Calculated properties

crystal	system	functional	remark	max. height of film O above the film's terminating cation layer [Å]
(001)-oriented polar orthorhombic Hf₀.₅Zr₀.₅O₂ (space group Pca2_1) between short-circuited oxygen-terminated RuO₂(100) electrodes	8 cation planes thick, ordered alloy, rutile RuO2 strained to fit the film, abrupt single-domain model, polarization counted from cubic fluorite, with 1/2 N added for each outermost cation at its top interface, polarized away from the top interface, at the interface that the polarization points away from	r2SCAN+rVV10	not checked against measurements; the film reconstructed here	1.43
short-circuited Ir/o-Hf₀.₅Zr₀.₅O₂/Ir heterostructure (polar Pca2_1 phase, all layers (111)-oriented)	6 cation planes thick, ordered alloy, fcc Ir strained to fit the film, abrupt single-domain model, polarization counted from cubic fluorite, with 1/2 O removed and 1/2 F added for each outermost cation at its top interface, polarized away from the top interface, at the interface that the polarization points away from	r2SCAN+rVV10	not checked against measurements	0.80
(001)-oriented polar orthorhombic ZrO₂ (space group Pca2_1) between short-circuited (110)-oriented molybdenum electrodes	8 cation planes thick, bcc Mo strained to fit the film, abrupt single-domain model, polarization counted from cubic fluorite, with 1/2 H added for each outermost cation at its top interface, polarized toward the top interface, at the interface that the polarization points toward	r2SCAN+rVV10	not checked against measurements; the film reconstructed here	0.88
a shorted capacitor of polar (Pca21) Hf0.5Zr0.5O2 (001) between RuAl(110) electrodes	8 cation planes thick, ordered alloy, CsCl-type RuAl strained to fit the film, abrupt single-domain model, polarization counted from cubic fluorite, with 1/2 O removed and 1/2 F added for each outermost cation at its top interface, polarized away from the top interface, at the interface that the polarization points away from	r2SCAN+rVV10	not checked against measurements	1.36